First-principles data

crystal & space group & case & theory & result \\
\hline
Lu-Hf-Au compound LuHfAu4 & P4/mmm, tetragonal & - & r²SCAN & density 16.64 g/cm³; energy above competing phases 9 meV/atom; cohesive energy 4.83 eV/atom; states at Fermi level 0.22 per eV per atom \\
iron fluoride (FeF4) & I41md, tetragonal & wavelength: 193 & HSE & refractive index at 193 nm on HSE06's bands 1.71; birefringence at 193 nm on HSE06's bands 0.524 \\
calcium yttrium sulfide (Ca2YS3) & P-3m1, trigonal & (10-12) facet & r²SCAN+rVV10 & work function 2.1 eV \\
IrZnGa2 & P42/mnm & - & r²SCAN & shear modulus 70 GPa; Young's modulus 177 GPa \\